A neutral Na vacancy in NaSbSeTe in Pmn21 (32-atom cell, from the pure elements) was studied in PBE+D3(BJ), where its formation energy E_f equals 2.87 eV. Within DFT-PBEsol, the V_{Au}× defect in Sn₂Au in Fm3̄m (24-atom cell, Sn-rich) is found to have a formation energy E_f of 0.26 eV. The Arᵢ× defect in WZ InAs (36-atom cell, As-rich) was studied in optB88-vdW (remark: doubtful: it includes the strain energy of another functional's geometry), where its formation energy E_f equals 2.26 eV. A neutral Ti vacancy (next to 6 N) in Ti3CN2 in P-3m1 (24-atom cell, from the pure elements) was studied in DFT-PBE, where its formation energy E_f equals 3.96 eV. Within optB86b-vdW, the V_{O}× defect (next to 1 Au and 3 Sc) in InAu₂ScO₄ in P3̄m1 (32-atom cell, from the pure elements) (remark: doubtful: it includes the strain energy of another functional's geometry) is found to have a formation energy E_f of 3.88 eV. Within DFT-PBEsol, the In_{Ag}× defect (site 2 of 4) in In₂Ag₉Au in P4/mmm (24-atom cell, from the pure elements) is found to have a formation energy E_f of 0.30 eV. The V_{Pb}× defect in PbGaTa₆ in Pm3̄ (32-atom cell, from the pure elements) was studied in PET-OMat-S (machine-learned potential), where its formation energy E_f equals 1.97 eV. The V_{Zn}× defect in ZnHgS₂ in Cm (under +0.5% of biaxial strain in the (10-10) plane (on the ordered crystal's own axes), 32-atom cell, from the pure elements) was studied in DFT-PBEsol, where its formation energy E_f equals 3.34 eV.